{"formula": "(100)-oriented orthorhombic NpAl4 surface", "sg": "Imma", "case": "4.4-Å-thick slab", "xc": "DFT-PBEsol", "remark": "not the ground state; doubtful", "magnetic moment [μB per atom]": 0.94}
{"formula": "Mn4GaAl5", "sg": "C2/m", "case": "(010) surface, 7.9 Å film", "xc": "DFT-HSE06", "magnetic moment [μB per atom]": 1.47}
{"formula": "(010)-oriented orthorhombic Rb2TiF5 surface", "sg": "Immm", "case": "12.6-Å-thick slab", "xc": "DFT-HSE06", "magnetic moment [μB per atom]": 0.12}
{"formula": "hexagonal MnS2", "sg": "P6_3mc", "case": "2D sheet, 1L nanosheet", "xc": "rev-vdW-DF2", "magnetic moment [μB per atom]": 0.92}
{"formula": "(11-20)-oriented hexagonal HCoOCl surface", "sg": "P6_3mc", "case": "6.6-Å-thick slab", "xc": "DFT-r2SCAN", "magnetic moment [μB per atom]": 0.75}
{"formula": "rhombohedral YIn3Ir4O14", "sg": "R-3m", "xc": "DFT-PBEsol", "magnetic moment [μB per atom]": 0.03}
{"formula": "TaFeGe", "sg": "P63mc", "case": "(11-20) surface, 8.1 Å film", "xc": "DFT-HSE06", "magnetic moment [μB per atom]": 0.83}
{"formula": "(001)-oriented orthorhombic CoNi2 surface", "sg": "Immm", "case": "7.3-Å-thick slab", "xc": "DFT-HSE06", "remark": "doubtful: the cells may be in different spin or electronic states, so their differences needn't come from the stated change", "magnetic moment [μB per atom]": 1.21}
{"formula": "(010)-oriented monoclinic Ga2V2O7 surface", "sg": "C2/m", "case": "8.5-Å-thick slab", "xc": "DFT-PBEsol", "magnetic moment [μB per atom]": 0.18}
{"formula": "(100)-oriented orthorhombic LaMn2SiN surface", "sg": "Cmcm", "case": "3.8-Å-thick slab", "xc": "N12", "remark": "not the ground state", "magnetic moment [μB per atom]": 0.81}
{"formula": "Hf2VS4Te2", "sg": "C2/m", "case": "sheet, 1 layer", "xc": "r2SCAN+D3(BJ)", "magnetic moment [μB per atom]": 0.17}
{"formula": "monoclinic Co8Pt3", "sg": "C2/m", "xc": "DFT-PBEsol", "magnetic moment [μB per atom]": 1.35}